Simulation summary

Compound; Symmetry; System; Theory; Remark; Result
the reaction Ru(CH2CHCH2)2(cod)* → Ru(CH2CHCH2)(CH2CHCH)(cod)* + H* on Ru(0001) precovered with 7.5 O per nm²; -; 1.59 nm² cell, cod: 1,5-cyclooctadiene; RPBE//rev-vdW-DF2; any barrier to entering the layer is left out; energy of the transition state relative to the gas-phase reactant 1.08 eV
Cu; Fm3̄m; Rh_Cu + N_i defect complex, supercell of 108 sites, pair distance 1.93 Å, 4 shared host neighbours, N with 5 neighbouring Cu; r2SCAN; not checked against measurements; binding energy (positive if they attract) 0.118 eV